DFT results

ωB97M-V//ωB97X-D3(BJ) gives gaseous AlMe2(NMe2) (name: (dimethylamido)dimethylaluminium) an energy change on structural relaxation of the cation after vertical ionization of -0.41 eV.
RPBE-D3//r²SCAN+rVV10 gives CO2 adsorbed on α-quartz SiO2(0001) with 9.7 × 10¹⁴ geminal silanols per cm² (0.70 intact molecules per nm²) (remark: the same calculation in r2SCAN+rVV10 missed its lab check) an electronic adsorption energy ΔE_ads, exothermic negative of -0.18 eV.
ωB97M-V//ωB97X-D3(BJ) gives the gas-phase dissociative ionization e⁻ + RhCp(C2H4)2 → RhCp(C2H4)⁺ + C2H4 + 2 e⁻ (remark: not checked against measurements) a thermodynamic threshold energy at 0 K of 8.17 eV.
DD-PBE0 on HSE06 geometries gives Al on Zr's site in monoclinic ZrO2 (P21/c) (charge 0, spin 1/2, about C1 symmetry, nucleus: Zr with 7 O at 2.04 to 2.30 Å, 4.77 Å from the atom with the most spin) (remark: a lower, rearranged state exists; the isotropic part is numerically unsure by about 3 MHz; the isotropic part lacks core polarization) an isotropic hyperfine parameter a for zirconium-91 of -0.21 MHz.
r²SCAN + T-matrix and Boltzmann transport gives a substitutional vanadium impurity in cubic diamond (C) (charge state q = 0, spin S = 1/2) (remark: this method missed its lab check; leaves out scattering by the defect's spin or reorientation; rough, as its electronic state depends on the k-points) a defect concentration at which κ_latt(300 K) is 10% below its defect-free value of 1.2e+18 cm^-3 and a defect concentration at which κ_latt(300 K) is 50% below its defect-free value of 1.7e+19 cm^-3.
DD-PBE0 on HSE06 geometries predicts that a V_N-H_i pair in h-BN (at the measured lattice, charge -1, spin 1/2, about Cs symmetry, nucleus: N with 3 B at 1.44 to 1.45 Å, 3.28 Å from the atom with the most spin, mean of 2 alike) has a ¹⁴N Fermi contact hyperfine constant of 2.26 MHz, an axial part b of the ¹⁴N hyperfine interaction (A∥ = a_iso + 2b) of 0.41 MHz, a ¹⁴N nuclear quadrupole coupling constant of -0.18 MHz and a net unpaired spin inside the atomic Voronoi polyhedron of 0.011 electrons.
ωB97M-V//ωB97X-D3(BJ) predicts that the gas-phase bond fission of CHFClI yielding CHFI + Cl (remark: not checked against measurements) has a BDE(0 K) of 3.45 eV.
transition-state theory on r²SCAN-D4//PBE0-D3(BJ) predicts that the gas-phase reaction Zn(tBu)Cl → ZnHCl + Me2C=CH2 (remark: not checked against measurements) has a log10(k∞/s⁻¹) at 200 °C of -9.4, a log10(k∞/s⁻¹) at 300 °C of -5.3 and a log10(k∞/s⁻¹) at 400 °C of -2.4.
r²SCAN+rVV10 predicts that wurtzite GaN with Zn on 16.7% of the cation sites and Si on 16.7% of the cation sites ((0001) film at -2% biaxial strain, one quasi-random Ga32Zn8Si8N48 cell) has a theoretical density of 5.915 g/cm^3, an effective polar phonon wavenumber perpendicular to c of 584 cm⁻¹ and an effective frequency of polar phonons polarized along c of 556 cm⁻¹.
r²SCAN+rVV10 on rescaled r²SCAN geometries gives the V_Al–O complex in Al1 Ir1 (No. 221) (remark: not checked against measurements; the real crystal is probably full of vacancies, unlike this ideal one) a log₁₀ c_v for 50% O trapping at 100 °C (c_v in vacancies per host atom) of -9.2, a log₁₀ c_v for 50% O trapping at 400 °C (c_v in vacancies per host atom) of -5.6 and a log₁₀ c_v for 50% O trapping at 800 °C (c_v in vacancies per host atom) of -3.9.
ωB97M-V//ωB97X-D3(BJ) gives the gas-phase dissociative ionization e⁻ + Zn(NiPr2) → Zn + NiPr2⁺ (rearranged) + 2 e⁻ (remark: not checked against measurements) a thermodynamic threshold energy at 0 K of 5.54 eV.
DFT-HSE06 predicts that interstitial Ca in diamond cubic Si (Fd-3m) (charge +1, spin 1/2, about C3v symmetry, nucleus: Si with 4 Si at 2.36 Å, 7.07 Å from the atom with the most spin, mean of 3 alike) (remark: probably depends on the cell's size; the isotropic part lacks core polarization) has an eigenvalue of A(²⁹Si) closest to zero of -15.0 MHz, a ²⁹Si principal hyperfine coupling constant (intermediate in magnitude) of -15.0 MHz and a largest-magnitude principal component of A(²⁹Si) of -15.4 MHz.
harmonic transition-state theory on r²SCAN+rVV10//rev-vdW-DF2 predicts that the surface reaction CCHCCH2O(ads) + O(ads) → CCHCCHO(ads) + OH(ads) on Ru(10-11) (remark: the same calculation in rev-vdW-DF2 missed its lab check on barriers) has a log10 of the forward rate constant in site⁻¹ s⁻¹ at 200 °C and unit coverages of -2.7, a log10 of the forward rate constant in site⁻¹ s⁻¹ at 300 °C and unit coverages of 0.1, a log10 of the forward rate constant in site⁻¹ s⁻¹ at 400 °C and unit coverages of 2.1 and a log10 of the reverse rate constant in s⁻¹ at 300 °C, per site at unit coverages of 0.3.
ωB97M-V//ωB97X-D3(BJ) predicts that the gas-phase dissociative electron attachment e⁻ + MePO3H2 → CH3PO2OH⁻ + H (parent molecule: methylphosphonic acid) (remark: not checked against measurements) has a thermodynamic threshold energy at 0 K of 0.89 eV.
DFT-r2SCAN gives an O atom (bonded to 1 In and 2 Ga; 2.72 Å from the defect) at an O vacancy holding one H (charge -1; as H on metal; the missing O was bonded to 3 In; nearest metals In at 1.7 Å, In at 1.9 Å, In at 2.4 Å, Ga at 3.4 Å and In at 3.4 Å) in non-crystalline In-Ga oxide of metal composition In:Ga = 1:1 (remark: such values missed their lab check; a learned potential made the glass; metals trap two of the electrons, and in HSE06 such forms are almost never as stable as charge +1) a nuclear quadrupole coupling constant C_Q of ¹⁷O of 4.94 MHz and an asymmetry η_Q of the quadrupole coupling tensor of 0.54.
transition-state theory on HSE06//r²SCAN+rVV10 with r²SCAN+rVV10's prefactor predicts that an isolated Zn atom on a single MoS2 layer (remark: the same calculation in r2SCAN+rVV10 missed its lab check on barriers; only a scale, as the barrier is under 3 kT) has a jump rate per path along the easiest diffusion direction at 25 °C of 7.3e+11 s⁻¹, a jump rate per path along the easiest diffusion direction at 100 °C of 7.3e+11 s⁻¹, a jump rate per path along the easiest diffusion direction at 250 °C of 7.3e+11 s⁻¹ and a jump rate per path along the easiest diffusion direction at 400 °C of 7.3e+11 s⁻¹.
ωB97M-V/SMD//B3LYP-D4 gives the aqueous cleavage of the Ge-H bond of Ge(GeH3)(OH)2-H (a cluster model of germanium) by F⁻ (3 further explicit waters, etchant at 1 mol/L, associative path) (remark: this method missed its lab check) a Gibbs free energy of association of the separated reactants into the reactant complex at 25 °C of 29.4 kJ/mol, a Gibbs energy of activation Δ‡G for TS1 measured from the isolated reactants (formation of the Ge-F bond, 25 °C) of 49.2 kJ/mol, a ΔG of the first intermediate (adduct) vs. separated reactants at 25 °C of 42.3 kJ/mol, a ΔG_TS2 relative to the free reactants (Ge-H breaking, T = 25 °C) of 133.5 kJ/mol, a relative Gibbs energy ΔG of INT2 (bond cleaved, incoming group bound to the central atom, 25 °C, separated reactants as zero) of 133.1 kJ/mol and a TS3 Gibbs energy vs. free reactants (2 H transfers, 25 °C) of 146.3 kJ/mol.
transition-state theory on rev-vdW-DF2//r²SCAN+rVV10 gives the reaction MoF6 → MoF5* + F* at a full inhibitor layer of ethanol (bound by EtOH + OH* → C2H5O* + H2O; 5.4 per nm²) on a-Al2O3 with a surface OH coverage of 7.2 per nm² (at a gas pressure of 10 Pa, in a 1.11 nm² simulation cell) (remark: not checked against measurements; one patch of a glass that a learned potential made; the slab has a lower form; with estimated vibrations) a common logarithm of the forward reaction rate coefficient (per second, from the adsorbed state) at 400 °C of 6.0.
RPBE + defect scattering theory gives Hf_Sc in Al3 Sc1 (No. 221) (remark: not checked against measurements) a specific residual resistivity (dilute limit) of 1.28 μΩ cm per at.%.
PBE0-D3(BJ)//ωB97X-D3(BJ) predicts that the gas-phase ion-pair formation e⁻ + SnF4(OMe2) → SnF3(OMe2)⁺ + F⁻ + e⁻ (remark: not checked against measurements) has a thermodynamic threshold energy at 0 K of 9.10 eV.
r²SCAN+rVV10 gives Cl/Al(110) with 6.7 Cl atoms nm⁻² adsorbed on the originally clean surface (surface unit cell of 0.90 nm²) (remark: this method missed its lab check on level shifts) a vacuum level relative to the Fermi level of 5.15 eV and a work function change upon surface modification of 0.97 eV.
ωB97M-V//ωB97X-D3(BJ) gives gaseous AgCl (name: silver monochloride) a Cl 3p weight in the hole orbital created by vertical ionization of 93 %, an Ag 4d weight in the hole orbital created by vertical ionization of 6 % and an RMS radius of the vertically ionized orbital of 1.3 Å.
rev-vdW-DF2 predicts that F_S in free-standing monolayer 2H-WS2 (remark: a lower bound, as the guest's own compounds aren't counted; not checked against measurements) has a neutral-state formation energy, W-rich, relative to F2 gas for F of -1.30 eV and a neutral-state formation energy, S-rich, relative to F2 gas for F of -0.06 eV.
scalar-relativistic CCSD(T) gives the Sn–Sn pair (neutral atoms, isolated) (energy: CM frame, scattering: classical, potential: repulsive part, state: lowest found) (remark: not checked against measurements) a diffusion cross-section Q⁽¹⁾ at E = 100 eV of 5.43 Å² and a diffusion cross-section Q⁽¹⁾ at E = 300 eV of 3.60 Å².
ωB97M-V//ωB97X-D3(BJ) predicts that gaseous ZnClBr (name: bromochlorozinc) has a Br 4p weight in the hole orbital created by vertical ionization of 93 %, a Cl 3p weight in the hole orbital created by vertical ionization of 5 % and an RMS radius of the vertically ionized orbital of 1.6 Å.
LAK on r²SCAN geometries predicts that an O atom (bonded to 1 In, 1 Ga and 1 Zn; 3.03 Å from the defect) at an O vacancy (charge 0; the missing O was bonded to 2 In, 1 Ga and 1 Zn; nearest metals In at 2.1 Å, Zn at 2.2 Å, In at 2.3 Å, Ga at 2.4 Å and Zn at 3.3 Å) in InGaZnO4 (amorphous) (remark: such values missed their lab check; a learned potential made the glass) has a nuclear quadrupole coupling constant C_Q of ¹⁷O of 4.08 MHz.
DFT (LDA) gives Mg and Si co-doped wurtzite AlN (16.7% and 16.7% of cation sites, respectively) (film orientation (0001), -2% biaxial strain, Al32Mg8Si8N48 simulation cell, one quasi-random structure) (remark: not checked against measurements) a low-frequency dielectric constant for E ⊥ c, clamped cell of 8.10 and a static dielectric constant along c at fixed strain of 9.44.
scalar-relativistic r²SCAN gives a pair of neutral P and Cd atoms in vacuum (lowest electronic state found, interaction energy divided by the bare nuclear Coulomb repulsion) (remark: not checked against measurements) a Coulomb screening function at an internuclear distance of 2 Å of 0.000191, a Coulomb screening function at an internuclear distance of 2.2 Å of 3.04e-05, a Coulomb screening function at an internuclear distance of 2.4 Å of -7.7e-05 and a Coulomb screening function at an internuclear distance of 2.6 Å of -0.000111.
DFT-PBEsol predicts that chlorine substituted for silicon at the (011) twin boundary in MnP-structured NiSi (one solute per 0.66 nm² of boundary area) (remark: not checked against measurements) has a solute-induced change in the work of separation per solute atom in the Rice-Wang model, lowest-energy site on either fracture surface (negative = embrittling) of -3.49 eV.
ωB97M-V//r²SCAN+rVV10 gives AlMe2Cl adsorbed on GaN(0001), with three F for every four top Ga atoms (0.95 intact molecules per nm²) (remark: not checked against measurements; the slab has an unscreened polarization field; counts from the monomer, though the vapour can be largely dimers; at best metastable, as a reacted form is lower in r2SCAN+rVV10; a bond of the surface opens) an electronic adsorption energy ΔE_ads, exothermic negative of -3.18 eV.
r²SCAN+rVV10 predicts that an adsorbed Ni monomer on Cu(111) stretched biaxially by 1.5% has a shortest interatomic distance to Cu at the top of the lowest hopping barrier of 2.29 Å, a z_TS − z_top(clean) for the lowest-barrier hop of 1.76 Å, a Bader charge at the transition state of the lowest-barrier hop of 0.09 e and an abs(μ_spin) on the adatom (Hirshfeld, easiest-hop saddle) of 1.09 μB.
r²SCAN+rVV10 predicts that polar orthorhombic (Pca21) ZrO2 with Al on 6.25% of the cation sites and W on 3.12% of the cation sites (fully relaxed Zr29Al2WO64 supercell, one special quasi-random structure) (remark: not checked against measurements; uncertain, as one strain is very soft) has a Hill average of the bulk modulus, K_H of 182 GPa and a Hill shear modulus, G_H of 89 GPa.